Relaxed structures from a DFT study of these cases:
- Mo(CO)6 adsorbed on a full inhibitor layer of diethyl sulfide (bound by Et2S → C2H5S* + C2H5*; 2.6 per nm²) on bare Mo(110)
- the reaction [C2H5S]* + Mo(CO)6 → [C2H5S]Mo(CO)5* + CO at a full inhibitor layer of diethyl sulfide (bound by Et2S → C2H5S* + C2H5*; 2.6 per nm²) on bare Mo(110)
- the reaction Mo(CO)6 → Mo(CO)5* + CO* at a full inhibitor layer of diethyl sulfide (bound by Et2S → C2H5S* + C2H5*; 2.6 per nm²) on bare Mo(110)
- Mo(CO)6 adsorbed on a full inhibitor layer of diethyl sulfide (bound by Et2S → C2H5S* + C2H5*; 2.6 per nm²), less one molecule per cell, on bare Mo(110)

They can include metastable forms and reference structures, such as a clean host or a free molecule. Learned potentials proposed many of the starting structures, and made any amorphous part.

A slab (C18H30Mo89O6S3), relaxed in r2SCAN+rVV10 with the first 44 atoms held:
146
Lattice="12.9631 0 0 -6.1003 11.8623 0 0 0 27.5" pbc="T T F"
Mo 6.482 0 6
Mo 9.15 0.539 6
Mo 11.819 1.078 6
Mo 1.525 1.618 6
Mo 4.194 2.157 6
Mo 6.863 2.696 6
Mo 9.532 3.235 6
Mo -0.762 3.774 6
Mo 1.906 4.314 6
Mo 4.575 4.853 6
Mo 7.244 5.392 6
Mo -3.05 5.931 6
Mo -0.381 6.47 6
Mo 2.288 7.01 6
Mo 4.957 7.549 6
Mo 7.625 8.088 6
Mo -2.669 8.627 6
Mo 0 9.166 6
Mo 2.669 9.706 6
Mo 5.338 10.245 6
Mo -4.957 10.784 6
Mo -2.288 11.323 6
Mo 0 0 8.223
Mo 2.669 0.539 8.223
Mo 5.338 1.078 8.223
Mo 8.007 1.618 8.223
Mo 10.676 2.157 8.223
Mo 0.381 2.696 8.223
Mo 3.05 3.235 8.223
Mo 5.719 3.774 8.223
Mo 8.388 4.314 8.223
Mo -1.906 4.853 8.223
Mo 0.763 5.392 8.223
Mo 3.431 5.931 8.223
Mo 6.1 6.47 8.223
Mo 8.769 7.01 8.223
Mo -1.525 7.549 8.223
Mo 1.144 8.088 8.223
Mo 3.813 8.627 8.223
Mo 6.482 9.166 8.223
Mo -3.813 9.706 8.223
Mo -1.144 10.245 8.223
Mo 1.525 10.784 8.223
Mo 4.194 11.323 8.223
Mo 9.152 0.531 10.441
Mo 11.796 1.089 10.426
Mo 6.887 2.675 10.413
Mo 4.572 4.846 10.439
Mo 2.279 7.015 10.414
Mo -2.662 8.613 10.444
Mo -2.321 11.323 10.442
Mo 6.481 0.007 10.464
Mo 1.526 1.621 10.47
Mo 4.202 2.166 10.471
Mo 9.521 3.241 10.455
Mo -0.758 3.781 10.457
Mo 1.904 4.308 10.472
Mo 7.235 5.393 10.466
Mo -3.052 5.941 10.455
Mo -0.371 6.457 10.458
Mo 4.96 7.557 10.471
Mo 7.646 8.082 10.481
Mo -0.001 9.171 10.453
Mo 2.679 9.705 10.473
Mo 5.345 10.245 10.461
Mo -4.954 10.783 10.471
Mo 10.666 2.074 12.55
Mo 3.426 5.939 12.541
Mo 0.019 0.057 12.614
Mo 2.742 0.631 12.647
Mo 5.349 1.094 12.589
Mo 0.366 2.729 12.625
Mo 5.759 3.766 12.598
Mo 8.427 4.29 12.557
Mo -1.9 4.793 12.607
Mo 6.128 6.458 12.611
Mo -1.593 7.547 12.596
Mo 1.091 8.108 12.582
Mo 6.412 9.128 12.624
Mo -1.129 10.268 12.584
Mo 1.561 10.847 12.642
Mo 4.237 11.289 12.642
Mo 8.015 1.585 12.68
Mo 3.066 3.228 12.684
Mo 0.732 5.411 12.671
Mo 8.774 7.008 12.702
Mo 3.82 8.629 12.677
Mo -3.822 9.706 12.723
C -0.285 4.335 14.378
S 4.38 4.641 14.36
S 0.348 9.631 14.378
C 4.824 9.683 14.415
S -4.573 11.342 14.381
C -3.105 7.922 14.48
H -1.375 4.459 14.647
H 1.232 5.981 14.63
H 8.216 6.384 14.629
H 3.287 8.053 14.639
H -0.072 3.274 14.679
H -2.032 7.696 14.717
H 5.899 9.519 14.702
H 4.637 10.756 14.7
H -3.234 8.967 14.821
O 8.249 1.697 14.929
C 0.556 5.279 15.221
C 3.941 8.761 15.243
C 8.948 6.988 15.264
H -1.521 11.295 15.719
H -0.056 5.958 15.818
H 9.506 6.218 15.8
H 3.222 9.319 15.845
H 6.067 0.335 15.934
H 1.25 4.733 15.863
H 8.29 7.533 15.945
H 4.528 8.088 15.872
C 8.578 1.742 16.035
H -0.086 1.168 16.136
H 4.13 2.215 16.051
H 5.808 2.746 16.086
H 1.552 1.823 16.199
C 4.386 4.352 16.202
C 0.182 10.066 16.186
C -4.647 11.529 16.225
C -0.606 11.349 16.316
C 4.816 2.936 16.504
H 3.375 4.573 16.549
C 0.903 1.03 16.581
H 5.074 5.094 16.613
H -0.328 9.215 16.642
H 1.19 10.139 16.598
H -5.289 10.72 16.579
H -3.632 11.374 16.594
O -1.236 3.771 17.285
H -0.869 11.543 17.359
C 10.827 3.087 17.456
O 4.932 11.137 17.512
H 4.851 2.766 17.584
C 10.397 0.212 17.674
H 0.819 1.135 17.666
Mo 9.243 1.887 17.969
C 8.069 3.562 18.164
O 7.415 4.496 18.239
C 7.741 0.72 18.741
O 6.948 0.08 19.259
C 9.933 2.069 19.891
O 10.328 2.175 20.959

A slab (C18H30Mo89O6S3), relaxed in r2SCAN+rVV10 with the first 44 atoms held:
146
Lattice="12.9631 0 0 -6.1003 11.8623 0 0 0 27.5" pbc="T T F"
Mo 6.482 0 6
Mo 9.15 0.539 6
Mo 11.819 1.078 6
Mo 1.525 1.618 6
Mo 4.194 2.157 6
Mo 6.863 2.696 6
Mo 9.532 3.235 6
Mo -0.762 3.774 6
Mo 1.906 4.314 6
Mo 4.575 4.853 6
Mo 7.244 5.392 6
Mo -3.05 5.931 6
Mo -0.381 6.47 6
Mo 2.288 7.01 6
Mo 4.957 7.549 6
Mo 7.625 8.088 6
Mo -2.669 8.627 6
Mo 0 9.166 6
Mo 2.669 9.706 6
Mo 5.338 10.245 6
Mo -4.957 10.784 6
Mo -2.288 11.323 6
Mo 0 0 8.223
Mo 2.669 0.539 8.223
Mo 5.338 1.078 8.223
Mo 8.007 1.618 8.223
Mo 10.676 2.157 8.223
Mo 0.381 2.696 8.223
Mo 3.05 3.235 8.223
Mo 5.719 3.774 8.223
Mo 8.388 4.314 8.223
Mo -1.906 4.853 8.223
Mo 0.763 5.392 8.223
Mo 3.431 5.931 8.223
Mo 6.1 6.47 8.223
Mo 8.769 7.01 8.223
Mo -1.525 7.549 8.223
Mo 1.144 8.088 8.223
Mo 3.813 8.627 8.223
Mo 6.482 9.166 8.223
Mo -3.813 9.706 8.223
Mo -1.144 10.245 8.223
Mo 1.525 10.784 8.223
Mo 4.194 11.323 8.223
Mo 11.804 1.064 10.424
Mo 6.881 2.72 10.437
Mo 9.499 3.246 10.422
Mo 2.303 6.991 10.396
Mo 0.001 9.162 10.429
Mo -2.315 11.331 10.409
Mo 6.485 0.017 10.469
Mo 9.144 0.527 10.478
Mo 1.495 1.602 10.457
Mo 4.215 2.165 10.46
Mo -0.765 3.777 10.454
Mo 1.898 4.303 10.457
Mo 4.579 4.836 10.458
Mo 7.244 5.398 10.461
Mo -3.039 5.957 10.481
Mo -0.379 6.456 10.46
Mo 4.952 7.548 10.454
Mo 7.633 8.086 10.462
Mo -2.66 8.607 10.463
Mo 2.671 9.705 10.501
Mo 5.343 10.255 10.489
Mo -4.953 10.785 10.465
Mo 6.116 6.521 12.543
Mo 1.144 8.005 12.529
Mo -1.143 10.285 12.529
Mo 2.71 0.597 12.608
Mo 5.289 1.056 12.579
Mo 10.688 2.173 12.557
Mo 3.003 3.159 12.612
Mo 8.511 4.401 12.617
Mo -1.864 4.817 12.63
Mo 0.768 5.385 12.637
Mo 3.454 5.864 12.579
Mo 6.446 9.139 12.583
Mo -3.897 9.724 12.616
Mo 0.361 2.701 12.65
Mo 5.734 3.771 12.74
Mo -1.553 7.597 12.716
Mo 3.825 8.504 12.65
Mo 12.905 0.053 12.764
Mo 7.972 1.562 12.769
Mo 8.856 7.084 12.752
Mo 1.455 10.663 12.768
Mo 4.135 11.297 12.757
C 7.642 3.081 14.121
C 8.617 0.236 14.191
C 11.155 1.083 14.179
S 0.034 9.184 14.322
S 4.072 4.285 14.43
O 7.095 4.252 14.353
C -0.196 4.367 14.381
C 5.495 8.079 14.411
S -4.461 11.309 14.404
H 8.046 6.446 14.47
O 2.784 10.84 14.454
O 5.456 11.732 14.47
H -1.275 4.52 14.643
H 1.324 5.99 14.635
H 5.865 7.045 14.645
H 3.228 8.2 14.617
H -0.026 3.311 14.705
C -2.999 7.636 14.695
H 6.282 8.742 14.837
H -2.04 7.176 14.994
H -3.014 8.664 15.057
C 0.658 5.295 15.23
C 8.815 6.825 15.242
C 4.202 8.3 15.196
Mo 9.289 2.12 15.298
H 3.785 1.593 15.643
H 5.506 1.984 15.662
H 9.119 5.893 15.717
H 4.176 9.287 15.655
H 0.05 5.963 15.843
H 1.591 1.959 15.936
H 1.351 4.737 15.86
H 8.183 7.407 15.915
H 4.062 7.527 15.957
H 0.524 11.578 16.067
H -0.039 1.311 16.177
C 4.553 2.168 16.166
C 10.352 3.493 16.247
C 4.225 3.641 16.17
C 0.21 9.443 16.156
H -1.171 11.098 16.177
C -4.576 11.682 16.219
H 1.253 9.21 16.377
C 1.004 1.215 16.481
C -0.162 10.861 16.523
C 9.807 0.726 16.6
H 5.018 4.234 16.628
H -0.437 8.697 16.624
H -5.235 10.914 16.627
H -3.566 11.528 16.605
C 7.982 2.679 16.652
H 3.276 3.861 16.663
O -2.044 4.263 16.911
H 4.646 1.806 17.194
O 3.94 11.709 17.309
O 7.273 3.065 17.483
H 1.069 1.435 17.55
H -0.122 10.992 17.608

A slab (C18H30Mo89O6S3), relaxed in r2SCAN+rVV10 with the first 44 atoms held:
146
Lattice="12.9631 0 0 -6.1003 11.8623 0 0 0 27.5" pbc="T T F"
Mo 6.482 0 6
Mo 9.15 0.539 6
Mo 11.819 1.078 6
Mo 1.525 1.618 6
Mo 4.194 2.157 6
Mo 6.863 2.696 6
Mo 9.532 3.235 6
Mo -0.762 3.774 6
Mo 1.906 4.314 6
Mo 4.575 4.853 6
Mo 7.244 5.392 6
Mo -3.05 5.931 6
Mo -0.381 6.47 6
Mo 2.288 7.01 6
Mo 4.957 7.549 6
Mo 7.625 8.088 6
Mo -2.669 8.627 6
Mo 0 9.166 6
Mo 2.669 9.706 6
Mo 5.338 10.245 6
Mo -4.957 10.784 6
Mo -2.288 11.323 6
Mo 0 0 8.223
Mo 2.669 0.539 8.223
Mo 5.338 1.078 8.223
Mo 8.007 1.618 8.223
Mo 10.676 2.157 8.223
Mo 0.381 2.696 8.223
Mo 3.05 3.235 8.223
Mo 5.719 3.774 8.223
Mo 8.388 4.314 8.223
Mo -1.906 4.853 8.223
Mo 0.763 5.392 8.223
Mo 3.431 5.931 8.223
Mo 6.1 6.47 8.223
Mo 8.769 7.01 8.223
Mo -1.525 7.549 8.223
Mo 1.144 8.088 8.223
Mo 3.813 8.627 8.223
Mo 6.482 9.166 8.223
Mo -3.813 9.706 8.223
Mo -1.144 10.245 8.223
Mo 1.525 10.784 8.223
Mo 4.194 11.323 8.223
Mo 11.805 1.064 10.425
Mo 6.881 2.721 10.436
Mo 9.499 3.246 10.422
Mo 2.303 6.992 10.396
Mo 0.001 9.162 10.428
Mo -2.315 11.332 10.408
Mo 6.484 0.016 10.468
Mo 9.145 0.526 10.478
Mo 1.495 1.602 10.457
Mo 4.215 2.165 10.46
Mo -0.766 3.776 10.454
Mo 1.898 4.303 10.456
Mo 4.579 4.837 10.458
Mo 7.244 5.399 10.462
Mo -3.039 5.957 10.482
Mo -0.379 6.457 10.461
Mo 4.952 7.548 10.455
Mo 7.632 8.085 10.461
Mo -2.66 8.606 10.463
Mo 2.67 9.705 10.501
Mo 5.344 10.254 10.49
Mo -4.953 10.784 10.464
Mo 6.117 6.522 12.543
Mo 1.145 8.003 12.528
Mo -1.144 10.285 12.528
Mo 2.71 0.596 12.609
Mo 5.29 1.055 12.578
Mo 10.69 2.173 12.557
Mo 3.004 3.158 12.612
Mo 8.512 4.4 12.618
Mo -1.861 4.816 12.628
Mo 0.77 5.383 12.637
Mo 3.454 5.862 12.579
Mo 6.448 9.137 12.584
Mo -3.899 9.725 12.609
Mo 0.362 2.7 12.65
Mo 5.734 3.769 12.739
Mo -1.553 7.597 12.718
Mo 3.826 8.505 12.651
Mo 12.904 0.054 12.765
Mo 7.973 1.561 12.768
Mo 8.86 7.082 12.757
Mo 1.453 10.662 12.767
Mo 4.136 11.296 12.756
C 7.645 3.079 14.122
C 8.613 0.234 14.189
C 11.152 1.08 14.18
S 0.027 9.177 14.319
O 7.096 4.25 14.35
S 4.073 4.284 14.429
C -0.195 4.368 14.381
C 5.497 8.077 14.412
S -4.461 11.303 14.403
H 8.04 6.45 14.469
O 2.783 10.839 14.454
O 5.456 11.729 14.469
H -1.274 4.522 14.641
H 1.328 5.986 14.643
H 5.864 7.042 14.644
H 3.23 8.192 14.618
H -0.027 3.31 14.704
C -2.982 7.601 14.707
H 6.285 8.738 14.84
H -2.033 7.124 15.008
H -2.987 8.628 15.072
C 0.66 5.292 15.235
C 8.818 6.803 15.245
C 4.204 8.301 15.196
Mo 9.291 2.119 15.297
H 4.175 9.292 15.647
H 3.791 1.595 15.652
H 5.511 1.991 15.669
H 9.106 5.859 15.706
H 1.588 1.954 15.935
H 1.351 4.729 15.863
H 0.052 5.958 15.85
H 8.198 7.387 15.927
H 4.067 7.534 15.964
H 0.536 11.559 16.082
H -0.041 1.306 16.18
C 4.558 2.174 16.173
C 10.366 3.483 16.245
C 4.224 3.645 16.172
C 0.181 9.429 16.154
H -1.169 11.109 16.151
C -4.578 11.676 16.218
H 1.216 9.178 16.391
C 1.003 1.21 16.481
C -0.173 10.853 16.519
C 9.799 0.721 16.597
C 7.994 2.71 16.645
H 5.014 4.243 16.63
H -0.486 8.694 16.61
H -5.238 10.909 16.626
H -3.569 11.522 16.606
H 3.274 3.863 16.662
O -2.025 4.247 16.911
H 4.651 1.815 17.202
O 3.926 11.701 17.304
O 7.293 3.124 17.47
H 1.07 1.43 17.55
H -0.156 10.978 17.605
